Computed values

Q: What does r²SCAN+rVV10 give for WHfTe3S [#8] (remark: doubtful: the cell and its end members may not have kept one structure)?
A: The energy of mixing from WHfTe4 and WHfS4 in the Cm structure is 25.30 meV/atom.